Computed values

Li₄Si₂Se₃S₃ (P1, triclinic) was studied in DFT (r2SCAN), where its transverse acoustic velocity vT in polycrystalline form equals 2.415 km s⁻¹ and its elastic-constant Debye temperature TD equals 289.8 K.